{"formula": "fluorinated monoclinic HfO2(-111), with 18.3 F per nm², then modified (O replaced by 2 F: 2.3 per nm²)", "case": "recoil ejection of HfF2 from the surface, HfF₂ with 5 Hf-F bonds to the surface given 10.04 eV of translational energy straight out along the normal, its Hf starting 1.52 Å under the highest atom, single run in a 1.31 nm² cell at 0 K", "xc": "r2SCAN molecular dynamics", "remark": "may be off, as the trajectory didn't conserve energy well", "angle of departure from the surface normal as the recoiling HfF₄ comes clear [degrees]": 45, "lateral kinetic energy of HfF₄ as it clears the surface [eV]": 0.83, "internal kinetic energy of HfF₄ at the moment of escape [eV]": 2.05, "slab KE as the HfF₄ fragment clears the surface [eV]": 2.00, "max atomic displacement (slab atoms, at the time of HfF₄ escape) [Å]": 2.10}